{"compound": "Ga3AlN4", "space_group": "Pm", "system": "at 20 GPa", "method": "GLLB-SC", "conduction-band effective mass [m_0]": 0.27}
{"compound": "Pb3 Se2 Te1", "space_group": "C2/c", "system": "-2.4% biaxial strain parallel to (100), zero out-of-plane strain", "method": "GFN1-xTB (tight binding)", "ΔE vs. the undeformed cell [meV per atom]": 20.63, "direction-averaged in-plane stress σ_ip (positive for tension) [GPa]": -5.287}
{"compound": "Ge1 Ni1 Pd1 Si1", "space_group": "Pmc2₁", "system": "+2% biaxial strain parallel to (001), zero out-of-plane strain", "method": "PBE", "DOS near E_F (about ±0.2 eV) [states/eV per atom]": 0.311, "ΔE vs. the undeformed cell [meV per atom]": 9.787, "direction-averaged in-plane stress σ_ip (positive for tension) [GPa]": 5.153}
{"compound": "tetragonal PbTiO₃", "space_group": "P4mm", "method": "HSE06", "calculated smallest valence-to-conduction band gap at the same k-point [eV]": 3.561}
{"compound": "Hf1 Pb1 S3", "space_group": "Pm3̄m", "method": "PBEsol", "calculated band gap [eV]": 0.58}
{"compound": "B7 Ga1 N8", "space_group": "Imm2", "method": "GFN1-xTB (tight binding)", "harmonic average of the effective mass of holes over crystal directions [m_0]": 1.811}
{"compound": "Li1 O2 Sb1", "space_group": "R3̄m", "method": "SevenNet-l3i5+D3(BJ) (machine-learned potential)", "mean atomic volume [Å^3/atom]": 12.1}
{"compound": "Ni1 Pd5 Si3", "space_group": "Amm2", "method": "MACE-MPA-0 (machine-learned potential)", "remark": "without LO-TO splitting", "maximum zone-center phonon frequency (no LO-TO splitting) [cm^-1]": 379}
{"compound": "ordered W₀.₇₅Mo₀.₂₅S₂", "space_group": "Imm2", "system": "+1.6% isotropic strain within the (010) plane", "method": "MACE-MPA-0+D3(BJ) (machine-learned potential)", "mean atomic volume [Å^3/atom]": 18.4}
{"compound": "Mg1 O2 Pb1", "space_group": "P4mm", "method": "MACE-MPA-0+D3(BJ) (machine-learned potential)", "bulk modulus B_0 [GPa]": 46}
{"compound": "Co2 Ni1 Si6", "space_group": "P3̄m1", "method": "LAK", "remark": "doubtful: it includes the strain energy of another functional's geometry", "E_form [eV atom⁻¹]": -0.21}
{"compound": "Cs1 I3 Pb1", "space_group": "Pm3̄m", "method": "GW (G₀W₀@LDA)", "calculated band gap [eV]": 1.94}